Sn3Pt2Y3 in P-62m by r²SCAN => electric field gradient Vzz at Pt 22.8 ×10²¹ V/m², (Vxx − Vyy)/Vzz at the Pt site 0.00
ZnAuNi in I4mm by r²SCAN => electric field gradient Vzz at Au 5.87 ×10²¹ V/m², (Vxx − Vyy)/Vzz at the Au site 0.00
HgYTlF6 in P312 by r²SCAN => electric field gradient Vzz at Tl 1.15 ×10²¹ V/m², electric field gradient Vzz at Hg 9.96 ×10²¹ V/m², (Vxx − Vyy)/Vzz at the Hg site 0.00
Sr3Ir2In3 in Cmcm by r²SCAN => electric field gradient Vzz at Ir -10.5 ×10²¹ V/m², (Vxx − Vyy)/Vzz at the Ir site 0.23, absolute value of the nuclear quadrupole coupling constant of iridium 207 MHz, highest-frequency Ir NQR line 104 MHz
Ti5IrZn4 in P4/mmm by r²SCAN => electric field gradient Vzz at Ir -16.8 ×10²¹ V/m², (Vxx − Vyy)/Vzz at the Ir site 0.00, absolute value of the nuclear quadrupole coupling constant of iridium 331 MHz, highest-frequency Ir NQR line 166 MHz
AlPt2Ba2 in R-3m by r2SCAN+rVV10 => electric field gradient Vzz at Pt 14.6 ×10²¹ V/m², (Vxx − Vyy)/Vzz at the Pt site 0.00
Ir2Rh3V3 in Immm by r²SCAN => electric field gradient Vzz at Ir -4.67 ×10²¹ V/m², (Vxx − Vyy)/Vzz at the Ir site 0.54, absolute value of the nuclear quadrupole coupling constant of iridium 92.1 MHz, highest-frequency Ir NQR line 48.2 MHz
ThAuFrTe3 in Cmcm by r2SCAN+rVV10 => electric field gradient Vzz at Au -3.60 ×10²¹ V/m², (Vxx − Vyy)/Vzz at the Au site 0.01, absolute value of the nuclear quadrupole coupling constant of gold 47.6 MHz, highest-frequency Au NQR line 23.8 MHz
IrAl6Si2 in P-62m by r²SCAN => electric field gradient Vzz at Ir 19.2 ×10²¹ V/m², (Vxx − Vyy)/Vzz at the Ir site 0.00, absolute value of the nuclear quadrupole coupling constant of iridium 380 MHz, highest-frequency Ir NQR line 190 MHz
Sn2HgBr6 in C2/m by r2SCAN+rVV10 => electric field gradient Vzz at Hg -17.5 ×10²¹ V/m², (Vxx − Vyy)/Vzz at the Hg site 0.24, absolute value of the nuclear quadrupole coupling constant of mercury 164 MHz, highest-frequency Hg NQR line 82.7 MHz
La3PtCu in P-1 by r²SCAN => electric field gradient Vzz at Pt -33.0 ×10²¹ V/m², (Vxx − Vyy)/Vzz at the Pt site 0.43
TiPd6Au2 in Fmmm by r²SCAN => electric field gradient Vzz at Au -9.27 ×10²¹ V/m², (Vxx − Vyy)/Vzz at the Au site 0.02
Au2YLaSi2 in P-3m1 by r²SCAN => electric field gradient Vzz at Au 43.0 ×10²¹ V/m², (Vxx − Vyy)/Vzz at the Au site 0.00, absolute value of the nuclear quadrupole coupling constant of gold 569 MHz, highest-frequency Au NQR line 284 MHz
PtLaGeSi2 in I4mm by r²SCAN => electric field gradient Vzz at La 0.32 ×10²¹ V/m², absolute value of the nuclear quadrupole coupling constant of lanthanum 1.62 MHz, highest-frequency La NQR line 0.347 MHz, electric field gradient Vzz at Pt 1.18 ×10²¹ V/m², (Vxx − Vyy)/Vzz at the Pt site 0.00
thiospinel Ir2CuS4 in Fd-3m by r²SCAN => electric field gradient Vzz at Ir -11.2 ×10²¹ V/m², (Vxx − Vyy)/Vzz at the Ir site 0.00, absolute value of the nuclear quadrupole coupling constant of iridium 221 MHz, highest-frequency Ir NQR line 110 MHz
Al8Ir2Fe in Immm by r²SCAN => electric field gradient Vzz at Ir -11.8 ×10²¹ V/m², (Vxx − Vyy)/Vzz at the Ir site 0.41, absolute value of the nuclear quadrupole coupling constant of iridium 232 MHz, highest-frequency Ir NQR line 119 MHz
Al2AuLa in Cmcm by r²SCAN => electric field gradient Vzz at Au 6.98 ×10²¹ V/m², (Vxx − Vyy)/Vzz at the Au site 0.94
AuNbS2 in P-6m2 by r²SCAN => electric field gradient Vzz at Au -41.1 ×10²¹ V/m², (Vxx − Vyy)/Vzz at the Au site 0.00, absolute value of the nuclear quadrupole coupling constant of gold 544 MHz, highest-frequency Au NQR line 272 MHz
Zn3PtPd4 in Pmmm by r²SCAN => electric field gradient Vzz at Pt -3.67 ×10²¹ V/m², (Vxx − Vyy)/Vzz at the Pt site 0.92
Ir4PuB4 in P42/n by r²SCAN => electric field gradient Vzz at Ir -12.1 ×10²¹ V/m², (Vxx − Vyy)/Vzz at the Ir site 0.75, absolute value of the nuclear quadrupole coupling constant of iridium 238 MHz, highest-frequency Ir NQR line 130 MHz
PuAuCd2O6 in C2/m by r2SCAN+U => electric field gradient Vzz at Au 13.5 ×10²¹ V/m², (Vxx − Vyy)/Vzz at the Au site 0.33, absolute value of the nuclear quadrupole coupling constant of gold 178 MHz, highest-frequency Au NQR line 90.6 MHz
IrSr2N in I-42d by r2SCAN+rVV10 => electric field gradient Vzz at Ir -57.6 ×10²¹ V/m², (Vxx − Vyy)/Vzz at the Ir site 0.00
Cu2IrMg4 in R-3m by r²SCAN => electric field gradient Vzz at Ir -4.95 ×10²¹ V/m², (Vxx − Vyy)/Vzz at the Ir site 0.00, absolute value of the nuclear quadrupole coupling constant of iridium 97.6 MHz, highest-frequency Ir NQR line 48.8 MHz
Pt4Rh4Ni in I4/mmm by r²SCAN => electric field gradient Vzz at Rh -0.29 ×10²¹ V/m²